Compound; Functional; d_min(adatom–Ag) at the lowest-energy adsorption site [Å]; Vertical distance above the outermost atom of the clean surface, at the minimum-energy site [Å]; Bader partial charge at the energetically preferred site [e]; Magnitude of the Hirshfeld atomic spin population N↑ − N↓ of the adatom at the minimum-energy site [Bohr magnetons]; E_hcp − E_fcc [eV]
a single Au adatom on Ag(111) under 3% of biaxial compression; r2SCAN+rVV10; 2.70; 2.12; -0.30; 0.00; 0.005